When the gas-phase reaction B(NEtMe)3 → BH(NEtMe)2 + MeN=CHMe is calculated with PBE0-D3(BJ) (remark: not checked against measurements), the activation enthalpy at 298 K (one step) is 277.3 kJ/mol and the activation entropy at 298 K and 1 bar (one step) is 12 J/(mol K).
We ran r²SCAN-D4//ωB97X-D3(BJ) on gas-phase CF3⁺ production via e⁻ + CF3COF → CF3⁺ + FCO + 2e⁻ (parent molecule: trifluoroacetyl fluoride) and found that its thermochemical threshold energy at 0 K is 12.68 eV.